With DFT-r2SCAN, we obtain for the scandium iridium oxide Sc6Ir2O (space group P2_1/c) a cell volume per atom of 18.6 Å³/atom.

With DD-RSH-CAM with spin-orbit coupling, we obtain for Li2Ba2AgAsTe2 (space group P6_3mc) a computed band gap Eg of 1.23 eV.

With DFT-PBEsol, we obtain for the (111) surface of L12 HfAl3 (space group Pm-3m) an E_surf of 1.16 J/m^2.

With r2SCAN+rVV10, we obtain for ordered In0.25Ga0.75As0.75P0.25 (space group Pmn2_1) a density of 5.20 g/cm3, a decomposition energy (negative if stable) of 29 meV per atom and an E_coh of 3.47 eV per atom.